[GLLB-SC] GeSiN2O in Cc, monoclinic, +3% (001) biaxial strain: effective mass of electrons = 0.41 m0